1. monoclinic HfO2 (space group P2_1/c, #14), In incorporated on the Hf sublattice adjacent to an interstitial Cu atom (In_Hf–Cu_i), charge -1, spin 1/2, about C1 symmetry, nucleus: O with 1 Cu at 1.97 Å, 2 Hf at 2.07 to 2.12 Å and 1 In at 2.20 Å, 1.97 Å from the atom with the most spin: r2SCAN on HSE06 geometries (remark: this charge is never the stable one) ¹⁷O quadrupolar coupling constant C_Q -2.39 MHz, site spin magnetisation (Voronoi-cell integration) 0.080 electrons
2. α-Al2O3, Ta incorporated on the Al sublattice (Ta_Al), charge 0, spin 1, about C3 symmetry, nucleus: O with 3 Al at 1.84 to 2.01 Å and 1 Ta at 2.11 Å, 2.11 Å from the atom with the most spin, mean of 3 alike: r2SCAN on HSE06 geometries ¹⁷O quadrupolar coupling constant C_Q 2.51 MHz, site spin magnetisation (Voronoi-cell integration) 0.055 electrons